Computed values

TiZr5 [C2/m] was studied in HISS (remark: doubtful: it relaxed to a cell whose proportions differ from the given one's by over 8%), where its calculated band gap equals 0.0 eV.
YHfIr2Al [I-4m2] was studied in r²SCAN, where its energy of formation equals -1.0 eV/atom.
Within GGA-PBEsol, BaMg7O8 [P-6m2, no. 187] is found to have a calculated band gap of 1.6 eV.
Within GGA-PBEsol, PdNi2Al [P4/mmm, no. 123] ([001] axis strained uniaxially by -0.5%) is found to have a density of states within about 0.2 eV of the Fermi level of 0.885 states/eV per atom, a mean Fermi velocity of 2.617 10⁵ m/s, a spin polarisation near the Fermi level of -38.25 %, a largest spin moment on one atom of 0.304 μB, an energy relative to the unstrained cell of 0.154 meV/atom and a uniaxial stress, positive in tension of -0.716 GPa.
phi-AgIn2 [I4/mcm] (at 2 GPa) was studied in r²SCAN, where its lowest optical phonon at the zone centre (negative if imaginary) equals 48.54 cm⁻¹.
Sc3Au2Zn [P4/mmm, no. 123] was studied in r²SCAN, where its elastic constant C33 equals 130.4 GPa, its elastic constant C44 equals 59.58 GPa, its Poisson's ratio (Hill average) equals 0.310, its longitudinal speed of sound in a polycrystal equals 4.321 km/s, its transverse speed of sound in a polycrystal equals 2.265 km/s and its elastic Debye temperature equals 282.5 K.
TiNiGa [P-62m, no. 189] ((10-10) biaxial strain, ε∥ = +1%, ε⊥ = 0) was studied in r2SCAN+SOC, where its density of states within about 0.2 eV of the Fermi level equals 0.562 states/eV per atom, its energy relative to the unstrained cell equals 3.057 meV/atom and its mean in-plane stress, positive in tension equals 3.489 GPa.
Within r2SCAN-L, SrCa2PbTe4 [P2/m, no. 10] is found to have a volume of 34 Å³/atom.
CuPt-ordered In0.5Al0.5P [R3m, no. 160] (at 1.5 GPa) was studied in PET-OMat-S (machine-learned potential), where its mean lattice thermal conductivity at 300 K equals 34.66 W/(m K), its lattice thermal conductivity across the c axis at 300 K equals 38.27 W/(m K), its lattice thermal conductivity along the c axis at 300 K equals 27.44 W/(m K) and its mean lattice thermal conductivity at 300 K with a single isotope of each element equals 34.78 W/(m K).
Within MACE-MPA-0+D3(BJ) (machine-learned potential), RbK4AuAs2 [R-3m, no. 166] is found to have a volume of 31 Å³/atom.
Within SevenNet-l3i5 (machine-learned potential), orthorhombic lanthanum tantalate is found to have an energy of formation of -3.2 eV/atom.
KAlSiO4 [I-4, no. 82] was studied in r2SCAN+D3(BJ)-ATM, where its static permittivity equals 5.
vanadium digermanide (VGe2) [I4/mmm, no. 139] (applied [001]–[110] shear of +3.6%) was studied in HSE, where its lowest optical phonon at the zone centre (negative if imaginary) equals 169.1 cm⁻¹.
Within optB86b-vdW, C54 titanium disilicide is found to have a density of states within about 0.2 eV of the Fermi level of 0.374 states/eV per atom.
CdPb3Se3Te [R3m, no. 160] was studied in r²SCAN, where its volume equals 33 Å³/atom.
sodium hexafluoroarsenate (NaAsF6) [R-3, no. 148] was studied in GGA-PBEsol, where its lowest optical phonon at the zone centre (negative if imaginary) equals 61.48 cm⁻¹.
Within HISS, Rb5NaO2Te [P4/mmm] is found to have a volume of 35 Å³/atom.
Within vdW-DF-C09, dicobalt nitride (Co2N) [Pnnm, no. 58] is found to have a calculated band gap of 0.0 eV.
Within r²SCAN, MgZn4SSe4 [R3m, no. 160] is found to have a lowest optical phonon at the zone centre (negative if imaginary) of 35.37 cm⁻¹.
Within HISS, ZrVCSi [P-3m1] (on the lattice of TiVCSi) is found to have a density of states within about 0.2 eV of the Fermi level of 0.276 states/eV per atom.
Within LDA, CaAl2C2 [P-3m1, no. 164] ((0001) plane strained biaxially by -2.4%) is found to have a calculated band gap of 0.7 eV.
ordered Hg0.25Mg0.75Se [P-43m, no. 215] was studied in GGA-PBEsol, where its lowest optical phonon at the zone centre (negative if imaginary) equals 38.39 cm⁻¹, its mean electronic relative permittivity equals 6.112, its long-wavelength refractive index (mean over directions) equals 2.472 and its birefringence (extraordinary less ordinary index) equals 0.000.
Within PBEsol+DMFT, YRh2Ga2 [Fmmm] is found to have a largest lasting moment of a d shell in the paramagnet of 0.025 μB, a largest instantaneous moment of a d shell of 1.183 μB and a mass enhancement of the quasiparticles of 1.037.
Within HISS, BiAlO2S [P4mm, no. 99] is found to have a lowest optical phonon at the zone centre (negative if imaginary) of 120.3 cm⁻¹.